DFT results

| compound | symmetry | case | functional | remark | result |
|---|---|---|---|---|---|
| (110) face of rutile TiO2 without adsorbates | - | etch step CH2F2(g) → CH2F (on 1 O and 1 Ti) + F (on 1 Ti) (CH2F2 breaking its C-F bond), A = 1.15 nm² per surface cell | transition-state theory on RPBE//r2SCAN+rVV10 | not checked against measurements; sensitive to the slab's thickness | log10 of the rate in s⁻¹ at which a free site reacts over the barrier with the gas at 1 Torr, 25 °C -27.0; log10 of the rate in s⁻¹ at which a free site reacts over the barrier with the gas at 1 Torr, 250 °C -14.9; log10 of the rate in s⁻¹ at which a free site reacts over the barrier with the gas at 1 Torr, 600 °C -8.2 |
| Cu | Fm-3m | free-standing 0.85 nm diameter [111] nanowire, 31 atoms per repeat | r²SCAN | this method missed its lab check on elements' work functions | Φ 4.31 eV |
| reaction Ir(cod)* → Ir* + cod* on Ir(111) | - | cod: 1,5-cyclooctadiene | RPBE//rev-vdW-DF2 | only an estimate, as no saddle converged | forward barrier Ea,fwd, referenced to the adsorbed reactant 2.47 eV |
| amorphous InGaZnO4 (cooled at 3 K/ps) | - | O atom (neighbours Ga at 1.85 Å (which has 4 O), Ga at 1.96 Å (4 O), In at 2.17 Å (6 O); 2.79 Å from the defect) at an O vacancy (charge +1; the missing O was bonded to 1 Ga and 2 Zn; nearest metals Ga at 1.5 Å, Zn at 2.0 Å, Zn at 2.0 Å, Ga at 2.9 Å and Ga at 3.0 Å) | r²SCAN | not checked against measurements; a learned potential made the glass; this form is never the stable one in HSE06 | one-third of the trace of the ¹⁷O hyperfine tensor -35.6 MHz; smallest-magnitude principal component of the oxygen-17 hyperfine interaction -25.7 MHz; ¹⁷O HFC tensor principal value of intermediate magnitude -25.8 MHz; ¹⁷O HFC tensor principal value of greatest magnitude -55.3 MHz |
| single Mo adatom on Ta(110) with Zn in a quarter of its top layer | - | - | transition-state theory on r2SCAN+rVV10 | not checked against measurements; the added element's arrangement is assumed | jump rate per path along the easiest diffusion direction at 25 °C 5.2e-09 s⁻¹; jump rate per path along the easiest diffusion direction at 100 °C 9.1e-05 s⁻¹; jump rate per path along the easiest diffusion direction at 250 °C 6.2 s⁻¹; jump rate per path along the easiest diffusion direction at 400 °C 3000 s⁻¹ |
| Ga–Sb pair (neutral atoms, isolated) | - | lowest state found, E(AB) − E(A) − E(B) | scalar-relativistic CCSD(T) | not checked against measurements | interaction energy ΔE_int at 0.8 Å 462.5 eV; interaction energy ΔE_int at 0.9 Å 281.6 eV; interaction energy ΔE_int at 1 Å 171.7 eV; interaction energy ΔE_int at 1.1 Å 106.3 eV; interaction energy ΔE_int at 1.2 Å 67.09 eV; interaction energy ΔE_int at 1.3 Å 42.92 eV |
| amorphous In-Ga-Zn oxide (In:Ga:Zn = 2:2:1) | - | O atom (bonded to 1 In and 2 Ga; 2.93 Å from the defect) at interstitial H (charge -1; as H on metal; nearest metals Ga at 1.6 Å, In at 2.7 Å, Zn at 2.8 Å, In at 3.1 Å and Ga at 3.5 Å) | HSE06 on r2SCAN geometries | such values missed their lab check; a learned potential made the glass; usually not the lowest form at this charge; includes a lasting rearrangement of the glass | oxygen-17 quadrupolar coupling C_Q 4.30 MHz |
| Al(CH3CH(CH2)CH3)F adsorbed on Al/Ni-terminated NiAl(110) | - | - | RPBE//rev-vdW-DF2 | the same calculation in rev-vdW-DF2 missed its lab check | formation energy taking Al(s), CH4(g), HF(g) and H2(g) as the reference states 1.11 eV |